Simulation summary

Task: estimate the GAM result for tetragonal Au2MgZn [P4/mmm].
Answer: density of states within about 0.2 eV of the Fermi energy 0.264 states/eV per atom and mean Fermi speed 12.37 10⁵ m/s

Task: estimate the DFT-r2SCAN result for orthorhombic Hf2TiNiSi4 [Pmm2].
Answer: lattice constant a 3.738 Å, lattice constant b 6.787 Å, c 4.859 Å, theoretical density 7.757 g/cm3 and mean nearest-neighbour distance 2.468 Å

Q: What does PET-OMAD-S+D3(BJ) (machine-learned potential) give for C16H30Si2 [P-1]?
A: The lowest q = 0 optical phonon frequency ν_opt (minus sign if imaginary) is 33.06 cm-1.

Task: estimate the SevenNet-0 (machine-learned potential) result for D022 NbAl3 [I4/mmm].
Answer: volume 16 A^3/atom

Task: estimate the SevenNet-0 (machine-learned potential) result for hexagonal Pd5Cu [P-6m2].
Answer: elastic tensor component C44 41.47 GPa, Voigt-Reuss-Hill Poisson ratio ν_VRH 0.371, polycrystalline longitudinal sound velocity 4.451 km/s, transverse elastic wave velocity in the polycrystal 2.016 km/s and θ_D from elastic constants 274.8 K

Q: What does DFT-r2SCAN give for rhombohedral GaIn4AsSb4 [R3m]?
A: The E_form is -0.2 eV/atom.

Q: What does DFT-r2SCAN give for tetragonal ScFeGe [I4/mmm] (FM spin arrangement) (remark: doubtful: it relaxed to a cell whose proportions differ from the given one's by over 8%)?
A: The volume is 17 A^3/atom.

Q: What does vdW-DF-C09 give for monoclinic CuTi2Te4 [C2/m]?
A: The E_form is -0.5 eV/atom.